Simulation summary

ordered MgS0.6Se0.2Te0.2 (Imm2), at 1 GPa; PBEsol; volume 24.7 A^3/atom
La2PTe (R-3m), fixed La2AsTe cell; r2SCAN; ab-plane ρ × λ 21.09 10⁻¹⁶ Ω m²; c-axis resistivity–mean free path product 36.44 10⁻¹⁶ Ω m²
RbNa2NbO4 (I-42m); PBEsol; enthalpy of formation -2.22 eV per atom
PdS3Si (C2/m); r²SCAN+rVV10; lattice constant a 14.01 Å; unit-cell parameter b 3.403 Å; lattice parameter c 9.084 Å; theoretical density 3.696 g/cc; nearest-neighbor distance averaged over all atoms 2.179 Å; cell angle beta (conventional cell) 106.8 degrees